Computed values

compound  symmetry  system  functional  remark  result
Rh2In2Sn(10-10)  P-3m1  3.8 Å film  hybrid DFT (HSE06)  doubtful: it includes the strain energy of another functional's geometry  surface energy per unit area 1.4 J/m²
Cd4Se3S  P-43m  -  PET-OMat-S (machine-learned potential)  -  average volume per atom 29 Å³ per atom